Calculated properties

HgGaSSe (R3m, rhombohedral) | vdW-DF-cx | calculated electronic band gap 0.0 eV